Calculations on Y<sub>2</sub>CrCo<sub>2</sub>Al (C2/m, #12) with PET-OMat-S (machine-learned potential) yield a Debye temperature Θ<sub>D</sub> from the average sound velocity of 301.4 K. Calculations on Sr<sub>2</sub>Ag<sub>2</sub>Zn (C2/m, #12) with HSE06 yield a Debye temperature Θ<sub>D</sub> from the average sound velocity of 180.1 K. With PET-OMat-S (machine-learned potential), we obtain for Co<sub>6</sub>Pd<sub>2</sub>Ni (C2/m, #12) a Debye temperature Θ<sub>D</sub> from the average sound velocity of 419.2 K. With r2SCAN, we obtain for MgHgZn<sub>2</sub>Se<sub>4</sub> (Cm, #8) a Debye temperature Θ<sub>D</sub> from the average sound velocity of 219.3 K.